First-principles data

Q: What does LDA give for AgCuLa2Mg2P4 (Cm) (remark: doubtful: it includes the strain energy of another functional's geometry)?
A: The energy relative to the composition-weighted average of MgLaCuP2 and MgLaAgP2 in their P3m1 forms is 0.096 meV/atom.